DFT results

BeZn3Te3S [Cm] by PBEsol+D3 (remark: doubtful: it includes the strain energy of another functional's geometry) => energy of mixing from BeZn3Te4 and BeZn3S4 in the I-42m structure 32.20 meV/atom